Simulation summary

Task: estimate the DFT (r2SCAN) result for Gd2GeO5 (space group P21/c) (remark: the magnetic order is undecided).
Answer: highest magnetic moment on any atom 6.86 Bohr magnetons, μ0M 0.00 T and energy gain of the FM state over the most stable alternative spin configuration -2 meV per magnetic atom

Task: estimate the DFT (r2SCAN) result for Pd₂₀Mn₃P₆ (space group Fm3̄m, no. 225) (remark: the magnetic order is undecided).
Answer: highest magnetic moment on any atom 4.46 Bohr magnetons, μ0M 0.13 T, modulus of the electron spin polarization P(EF) 8 % and energy gain of the FM state over the most stable alternative spin configuration 0.0 meV per magnetic atom